1. ZnBeGe2As4 in I-4, XPS Zn 2p signal, reference: zinc, in space group 194: r2SCAN binding energy from the valence band top 1021.47 eV, binding energy shift -0.33 eV, initial state part of the shift -0.86 eV, screening part of the shift 0.53 eV
2. magnesium sulphide (MgS) in P6_3mc, at 300 K: r2SCAN median free path (heat carriers) 60 nm, median speed (heat carriers) 3.2 km/s, median lifetime (heat carriers) 17 ps
3. calcium copper selenite (CaCu(SeO3)2) in C2/c, at 300 K: r2SCAN frequency below which heat is carried (50%) 59 cm-1, frequency below which heat is carried (90%) 173 cm-1
4. Ru2LaPN in Cmcm: r2SCAN resistivity at 300 K (a) 100 μΩ cm, resistivity at 300 K (b) 52 μΩ cm, resistivity at 300 K (c) 67 μΩ cm
5. GaAlSeS in P3m1: r2SCAN+rVV10 and r2SCAN strongest Raman line 172 cm-1, strongest Raman line percent of area 73, strongest Raman line efficiency 2100 ×10⁻⁹ per cm per sr, total Raman efficiency 2900 ×10⁻⁹ per cm per sr, mean electronic permittivity 5.89
6. PtK2S2 in Immm, at 300 K: r2SCAN lattice thermal conductivity (a) 8.0 W/(m K), lattice thermal conductivity (b) 1.8 W/(m K), lattice thermal conductivity (c) 1.8 W/(m K)
7. VTiSc2O6 in R3, at 600 K: r2SCAN+U lattice thermal conductivity (a) 5.7 W/(m K), lattice thermal conductivity (b) 5.7 W/(m K), lattice thermal conductivity (c) 5.7 W/(m K)
8. Bi2TeO6 in P21/c, at 300 K: r2SCAN frequency below which heat is carried in 100 nm grains (50%) 42 cm-1, frequency below which heat is carried in 100 nm grains (90%) 238 cm-1
9. Ta2AgBa3O9 in C2/m: r2SCAN (remark: has imaginary modes) most imaginary phonon frequency -77 cm-1, highest phonon frequency 831 cm-1, highest longitudinal phonon frequency at gamma 829 cm-1
10. Sn5CaTe6 in C2/m, electrons in the conduction band: HSE06 + SOC highest power factor over relaxation time (with a coefficient of at least 100 microvolt per K, 300 K) 17 ×10¹⁰ W/(m K² s)
11. BiAl2Sb in I-42d: r2SCAN+rVV10 (remark: without LO-TO splitting) top optical phonon 335 cm-1
12. Ba6Te5Se in C2/m, electrons in the conduction band: HSE06 + SOC highest power factor over relaxation time (300 K) 10 ×10¹⁰ W/(m K² s), highest power factor over relaxation time (600 K) 27 ×10¹⁰ W/(m K² s), highest power factor over relaxation time (900 K) 44 ×10¹⁰ W/(m K² s)